Computed values

Crystal  Symmetry  System  Method  Mean density of states in a window of roughly ±0.4 eV centred on EF [states/eV per atom]
Nb₂W₂Mo₃C₇  #156  Ag dopant on a Mo site (site 2 of 3), 11.1% Ag-doped  SG4  0.381
Mg₂NiGa₈  #65  Pb dopant on a Ga site (site 2 of 3), substitution level 1/24  hybrid DFT (HSE06)  0.315
NbMoSi₂C₄  #156  -  HSE03  0.366
Y₄RhAl  #216  Au dopant on a Rh site, substitution level 1/4  DFT (r2SCAN)  0.831
HfNbCN  #156  Mo dopant on a Hf site (next to 6 N), 12.5% Mo-doped  hybrid DFT (HSE06)  0.264
PtPd₂Ni₅Si₄  #6  -  DFT-PBEsol  0.286
Zr₂Ni₁₂Si₇  #147  As dopant on a Si site (6-fold site), substitution level 1/14  DFT-PBEsol  0.545
ScNb₂Rh₉  #123  Pt dopant on a Rh site (site 4 of 4), 11.1% Pt-doped  DFT-PBEsol  0.725